Calculated properties

YAg2Al2 [P4/nmm] by r2SCAN -> ΔHf -0.4 eV atom⁻¹
BaAs2P [C2/m] by HSE06 -> ΔHf -0.7 eV atom⁻¹